{"formula": "rutile SnO2", "sg": "P42/mnm", "case": "Ni on Sn's site, net spin 3 μB at charge -1 and 2 μB at charge -2", "xc": "hybrid DFT (HSE06)", "remark": "the spin is unsure", "mass-weighted displacement ΔQ between the charge states (-1/-2) [amu^½ Å]": 1.02, "largest displacement of an atom between the charge states (-1/-2) [Å]": 0.08}
{"formula": "amorphous indium-zinc oxide (1:5 In:Zn)", "case": "O atom (bonded to 4 Zn at 1.89 to 1.98 Å), quenched sample no. 4, free of defects", "xc": "LAK on r2SCAN geometries", "remark": "such values missed their lab check; a learned potential made the glass", "quadrupole coupling C_Q of ¹⁷O [MHz]": -2.11}